At the r2SCAN level, a (11-20)-oriented surface of La1 Ni1 Si2 [R-3m] (5.9 Å thin film) shows an E<sub>surf</sub> of 1.27 J m-2.

According to HSE06, Cs1 S2 Se1 Ti1 [P-1] has an electron effective mass of 1.18 m_0.

According to r2SCAN, Ni6Cu2SnPb11 [Pm] has a mean density of states in a window of roughly ±0.4 eV centred on E<sub>F</sub> of 0.492 states/eV per atom.

According to r2SCAN, Al2 Co3 Hf3 In1 Ir3 [Imm2] has an isotropic Poisson ratio (VRH) of 0.301, a v<sub>L</sub> (polycrystal) of 4.831 km/s, a transverse wave speed c<sub>T</sub> in a polycrystalline solid of 2.576 km/s and a Θ<sub>D</sub> (elastic) of 345.1 K.

At the HSE06 level, a (010)-oriented surface of F7 Sr1 Ta1 [P2<sub>1</sub>/m] (10.8 Å thin film) shows a mean NN distance of 2.009 Å, an extent of the slab's atomic coordinates along the surface normal of 10.76 Å and a shortest interatomic distance d<sub>min</sub> of 1.854 Å.

According to PBEsol, a neutral Pt antisite on the Cu site (Pt<sub>Cu</sub>) (site 5 of 5) in Cu11 Ni1 Pt4 [Fmmm] (32-atom supercell) has a mean density of states in a window of roughly ±0.4 eV centred on E<sub>F</sub> of 0.722 states/eV per atom.

According to PBEsol+D3(BJ), Br1 I2 K1 Sr1 [Cmcm] (remark: doubtful: it includes the strain energy of another functional's geometry) has a heat of formation of -2.08 eV/atom.

At the optPBE-vdW level, a (11-20)-oriented surface of Au1 Ga1 S2 [R-3m] (3.6 Å thin film) (remark: doubtful: it includes the strain energy of another functional's geometry) shows an E<sub>surf</sub> of 0.18 J m-2.